At the PBEsol+D3 level, GaAl2Sb3 (P31m, no. 157) shows a calculated smallest direct gap of 0.464 eV.